{"formula": "ordered In0.4Ga0.2Al0.4As", "sg": "Cm, monoclinic", "case": "(010) facet, d_slab = 8.3 Å", "xc": "PBEsol", "E_surf [J/m²]": 0.64}
{"formula": "TiCrC2", "sg": "R-3m, rhombohedral", "xc": "PBE", "remark": "doubtful", "incompressibility [GPa]": 288}
{"formula": "antifluorite diberyllium boride", "case": "(111) facet, d_slab = 7.9 Å", "xc": "PBE", "mean NN distance [Å]": 1.931, "extent of the slab's atomic coordinates along the surface normal [Å]": 6.020, "minimum nearest-neighbour distance [Å]": 1.915}
{"formula": "CoCu", "sg": "P-6m2, hexagonal", "case": "(11-20) facet, d_slab = 7.5 Å", "xc": "PBEsol", "remark": "doubtful: it includes the strain energy of another functional's geometry", "E_surf [J/m²]": 2.65}